DFT results

| compound | symmetry | functional | remark | ⟨v_F⟩ [10⁵ m/s] |
|---|---|---|---|---|
| Ru-Pd compound RuPd3 | Pm-3m, no. 221 | GGA-PBEsol | doubtful | 3.324 |